Calculated properties

NaPdAs in I4/mmm, No. 139 was studied in DFT (r2SCAN), where its V/N equals 20 Å^3/atom. Within DFT (r2SCAN), CaFe2Ge2 in I4/mmm is found to have a V/N of 17 Å^3/atom. Within DFT (r2SCAN), TaCrSi in Pnma is found to have a V/N of 14 Å^3/atom. Os2ZrSi in Fm-3m, No. 225 was studied in DFT (PBE), where its V/N equals 15 Å^3/atom. Within DFT (r2SCAN), Hg2FePd3Se6 in P-3m1, No. 164 is found to have a V/N of 21 Å^3/atom. CdSnTeO6 in P312, No. 149 was studied in r²SCAN+rVV10, where its V/N equals 13 Å^3/atom. Within DFT (r2SCAN), K2FeIO6 in Fm-3m is found to have a V/N of 12 Å^3/atom. NpPtSb in F-43m was studied in r²SCAN+rVV10, where its V/N equals 25 Å^3/atom. NaLiGaSb in F-43m, No. 216 was studied in hybrid DFT (HSE06), where its V/N equals 22 Å^3/atom. Within r²SCAN+rVV10, NaCu2InI6 in Pm, No. 6 is found to have a V/N of 33 Å^3/atom. ScZnGa in P-6m2, No. 187 was studied in DFT (r2SCAN), where its V/N equals 17 Å^3/atom. TiP-type HfAs in P63/mmc, No. 194 was studied in DFT (r2SCAN), where its V/N equals 20 Å^3/atom.